Calculated properties

## zircon (ZrSiO4), Al-Al pair (Al_{Si}–Al_{Si}), -1 charge state, S = 1/2, symmetry close to Cs
DD-PBE0 on HSE06 geometries results
remark: this charge is never the stable one
total spin population on the Al atoms: -0.01 electrons
total spin population on the O atoms: 1.03 electrons
total spin population on the Si atoms: 0.00 electrons
total spin population on the Zr atoms: -0.02 electrons

## alpha-Al2O3 (R-3c, #167), Ga-N pair (Ga_{Al}–N_{O}), spin-1/2 center with charge 0 and roughly C1 symmetry
PBEsol on HSE06 geometries results
total spin population on the Al atoms: 0.03 electrons
total spin population on the Ga atoms: 0.00 electrons
total spin population on the N atoms: 0.73 electrons
total spin population on the O atoms: 0.23 electrons

## wurtzite AlN (P63mc, #186), Sc-Zr pair (Sc_{Al}–Zr_{Al}), defect charge -1, total spin 1, approximate point group Cs
r2SCAN on HSE06 geometries results
total spin population on the Al atoms: 0.28 electrons
total spin population on the N atoms: 0.44 electrons
total spin population on the Sc atoms: 0.46 electrons
total spin population on the Zr atoms: 0.83 electrons

## monoclinic Ga2O3, Al-Ti pair (Al_{Ga}–Ti_{Ga}), defect charge 0, S = 1/2, Ga positions (6 × O, d_avg = 2.00 Å) and (6 × O, d_avg = 2.00 Å), ~C1 point symmetry
r2SCAN on HSE06 geometries results
total spin population on the Al atoms: 0.01 electrons
total spin population on the Ga atoms: 0.03 electrons
total spin population on the O atoms: 0.09 electrons
total spin population on the Ti atoms: 0.89 electrons

## tetragonal HfSiO4 (I41/amd, #141), Al-B pair (Al_{Si}–B_{Si}), -1 charge state, S = 1/2, symmetry close to Cs
hybrid DFT (HSE06) results
total spin population on the Al atoms: 0.00 electrons
total spin population on the B atoms: -0.01 electrons
total spin population on the Hf atoms: -0.02 electrons
total spin population on the O atoms: 1.03 electrons
total spin population on the Si atoms: 0.00 electrons

## hafnium zirconium oxide (HfZrO4) (Pc, #7), Al-H pair (Al_{Zr}–H_{i}), ferroelectric orthorhombic phase with alternating (001) planes of Hf and Zr, q = -1, S = 1/2, near-C1 symmetry
DD-PBE0 on HSE06 geometries results
remark: this charge is never the stable one
total spin population on the Al atoms: 0.00 electrons
total spin population on the H atoms: 0.01 electrons
total spin population on the Hf atoms: 0.15 electrons
total spin population on the O atoms: 0.31 electrons
total spin population on the Zr atoms: 0.53 electrons

## h-BN, Al-vacancy pair (Al_{B}–V_{N}), q = 0, S = 1/2, approximately C2 symmetry, experimental lattice
r2SCAN on HSE06 geometries results
total spin population on the Al atoms: 0.12 electrons
total spin population on the B atoms: 0.76 electrons
total spin population on the N atoms: 0.13 electrons